Calculated properties

Within r²SCAN, YbFe6Ge6 in P6/mmm is found to have an absorption of a small sphere in water (400 to 700 nm) of 12 μm²/μm³ and an absorption of a small sphere in water (700 to 1350 nm) of 4.4 μm²/μm³.